Computed values

Crystal & Symmetry & System & Theory & Remark & Result \\
\hline
VS & Cm & on the lattice of NbS & r²SCAN & - & mean nearest-neighbour (NN) spacing 2.378 Å; average distance from the V site to its 5 nearest neighbors 2.460 Å \\
BaCa$_2$S$_3$ & P$\bar{3}$m1 & in the BaSr$_2$S$_3$ lattice & r²SCAN & - & mean nearest-neighbour (NN) spacing 3.053 Å; average distance from the Ca site to its 6 nearest neighbors 3.019 Å \\
Ta$_2$VC & P6$_3$/mmc & in the Ta$_2$AlC lattice & GGA-PBEsol & - & mean nearest-neighbour (NN) spacing 2.343 Å; average distance from the V site to its 12 nearest neighbors 2.937 Å \\
Na4BaP2 & R-3m & on the lattice of Na4RaP2 & HSE & - & mean nearest-neighbour (NN) spacing 2.987 Å; average distance from the Ba site to its 14 nearest neighbors 3.597 Å \\
Ba$_2$SrNa & Pmmm & in the Ba$_2$SrCa lattice & GGA-PBEsol & - & mean nearest-neighbour (NN) spacing 4.047 Å; average distance from the Na site to its 8 nearest neighbors 4.050 Å \\
HfCu$_2$ & P6/mmm & +2.25% biaxial strain parallel to (0001), zero out-of-plane strain & r²SCAN & - & mean nearest-neighbour (NN) spacing 2.620 Å; minimum first-shell coordination distance d$_{min}$ of Cu 2.494 Å; longest Cu bond length in the first coordination shell 2.494 Å \\
Sr2AlNbO6 & I4/m & +2.4% uniaxial strain along [110], other dimensions held & GGA-PBEsol & - & mean nearest-neighbour (NN) spacing 2.086 Å; minimum first-shell coordination distance d$_{min}$ of Al 1.904 Å; longest Al bond length in the first coordination shell 1.971 Å \\
InAl3P3As & Pmm2 & on the lattice of GaAl3P3As & r²SCAN & - & mean nearest-neighbour (NN) spacing 2.363 Å; average distance from the In site to its 4 nearest neighbors 2.483 Å \\
YScInN$_3$ & Imm2 & -1.5% biaxial strain parallel to (001), zero out-of-plane strain & r²SCAN & - & mean nearest-neighbour (NN) spacing 2.282 Å; minimum first-shell coordination distance d$_{min}$ of Y 2.331 Å; longest Y bond length in the first coordination shell 2.377 Å \\
Mg$_4$CuGa & I422 & +3% biaxial strain parallel to (100), zero out-of-plane strain & r²SCAN & - & mean nearest-neighbour (NN) spacing 2.777 Å; minimum first-shell coordination distance d$_{min}$ of Cu 2.664 Å; longest Cu bond length in the first coordination shell 2.845 Å \\
tetragonal As$_2$HfPdSr & I$\bar{4}$m2, tetragonal & on the lattice of SrHfNiAs2 & r²SCAN & - & mean nearest-neighbour (NN) spacing 2.755 Å; average distance from the Pd site to its 8 nearest neighbors 2.730 Å \\
Ti$_2$IrSi$_3$ & P4/mmm & in the Ru$_2$IrSi$_3$ lattice & r²SCAN & - & mean nearest-neighbour (NN) spacing 2.541 Å; average distance from the Ti site to its 8 nearest neighbors 2.548 Å \\
NaBiS$_2$ (sodium bismuth sulfide) & R$\bar{3}$m & in the CuBiS$_2$ lattice & r²SCAN & - & mean nearest-neighbour (NN) spacing 2.422 Å; average distance from the Na site to its 2 nearest neighbors 2.321 Å \\
zinc-blende ZnS & F-43m & +4.5% shear strain between [110] and [001] & r²SCAN & - & mean nearest-neighbour (NN) spacing 2.319 Å; minimum first-shell coordination distance d$_{min}$ of Zn 2.319 Å; longest Zn bond length in the first coordination shell 2.349 Å \\
Ga4BAs3Sb2 & R3m & on the lattice of Al4BAs3Sb2 & r²SCAN & - & mean nearest-neighbour (NN) spacing 2.411 Å; average distance from the Ga site to its 4 nearest neighbors 2.531 Å \\
cubic lutetium dihydride & - & sheared by +1.5% between the [001] and [110] axes & r²SCAN & - & mean nearest-neighbour (NN) spacing 2.154 Å; minimum first-shell coordination distance d$_{min}$ of Lu 2.154 Å; longest Lu bond length in the first coordination shell 2.170 Å \\
AlScN$_2$ & C2/m & +3% biaxial strain parallel to (100), zero out-of-plane strain & r²SCAN & - & mean nearest-neighbour (NN) spacing 2.129 Å; minimum first-shell coordination distance d$_{min}$ of Al 2.067 Å; longest Al bond length in the first coordination shell 2.335 Å \\
paramontroseite VO2 & Pnma & +3.6% shear strain between [001] and [100] & r²SCAN & - & mean nearest-neighbour (NN) spacing 1.845 Å; longest O bond length in the first coordination shell 2.112 Å \\
Ga$_2$CS & I$\bar{4}$2d & -3.6% biaxial strain parallel to (100), zero out-of-plane strain & r²SCAN & doubtful: two programs disagree under PBEsol & mean nearest-neighbour (NN) spacing 2.036 Å; minimum first-shell coordination distance d$_{min}$ of C 1.932 Å; longest C bond length in the first coordination shell 1.934 Å \\
MnIr$_3$ & P4/mmm & +2.25% biaxial strain parallel to (110), zero out-of-plane strain & GGA-PBEsol & not the ground state & mean nearest-neighbour (NN) spacing 2.666 Å; minimum first-shell coordination distance d$_{min}$ of Mn 2.666 Å; longest Mn bond length in the first coordination shell 2.726 Å \\
Sc2AlN3 & P-3m1 & -1.5% biaxial strain in the (0001) plane, other dimensions held & r²SCAN & - & mean nearest-neighbour (NN) spacing 2.142 Å; minimum first-shell coordination distance d$_{min}$ of N 2.084 Å; longest N bond length in the first coordination shell 2.200 Å \\
RbBiS$_2$ & R3m & in the CsBiS$_2$ lattice & r²SCAN & - & mean nearest-neighbour (NN) spacing 3.022 Å; average distance from the Rb site to its 6 nearest neighbors 3.464 Å \\
Al$_5$N$_2$P$_2$As & R3m & uniaxial ε_[1$\bar{1}$00] = -3%, ε$_⊥$ = 0 & r²SCAN & - & mean nearest-neighbour (NN) spacing 2.095 Å; minimum first-shell coordination distance d$_{min}$ of P 2.250 Å; longest P bond length in the first coordination shell 2.330 Å \\
In$_2$SnPb & I$\bar{4}$m2 & uniaxial ε_[010] = +2%, ε$_⊥$ = 0 & r²SCAN & - & mean nearest-neighbour (NN) spacing 3.376 Å; minimum first-shell coordination distance d$_{min}$ of In 3.376 Å; longest In bond length in the first coordination shell 3.615 Å \\
Al$_2$NP & Cm & uniaxial ε_[100] = -3%, ε$_⊥$ = 0 & r²SCAN & - & mean nearest-neighbour (NN) spacing 2.000 Å; minimum first-shell coordination distance d$_{min}$ of P 2.278 Å; longest P bond length in the first coordination shell 2.338 Å \\
La$_3$Rh$_2$In$_3$ & P$\bar{6}$2m & in the Sc$_3$Rh$_2$In$_3$ lattice & r²SCAN & - & mean nearest-neighbour (NN) spacing 2.798 Å; average distance from the La site to its 12 nearest neighbors 3.048 Å \\
V$_3$MoSe$_2$Te$_6$ & P3m1 & in the W$_3$MoSe$_2$Te$_6$ lattice & r²SCAN+rVV10 & - & mean nearest-neighbour (NN) spacing 2.650 Å; average distance from the V site to its 6 nearest neighbors 2.630 Å \\
TiNi2Pb & Fm-3m & on the lattice of TiNi2Sn & r²SCAN & - & mean nearest-neighbour (NN) spacing 2.627 Å; average distance from the Pb site to its 8 nearest neighbors 2.627 Å \\
PtSeTe & C2/m & sheared by +2.25% between the [010] and [001] axes & r²SCAN+D3(BJ) & - & mean nearest-neighbour (NN) spacing 2.572 Å; minimum first-shell coordination distance d$_{min}$ of Pt 2.523 Å; longest Pt bond length in the first coordination shell 2.684 Å \\
CaLa$_2$InN & P4/mmm & in the SrLa$_2$InN lattice & r²SCAN & - & mean nearest-neighbour (NN) spacing 2.793 Å; average distance from the Ca site to its 2 nearest neighbors 2.626 Å \\
TiPt2In & P4/mmm & on the lattice of ScPt2In & GGA-PBEsol & - & mean nearest-neighbour (NN) spacing 2.766 Å; average distance from the Ti site to its 10 nearest neighbors 2.808 Å \\
ordered TiS0.5Se0.5Te & No. 5 & fixed Sn2SSeTe2 cell & GGA-PBEsol & - & mean nearest-neighbour (NN) spacing 2.408 Å; average distance from the Ti site to its 4 nearest neighbors 2.501 Å \\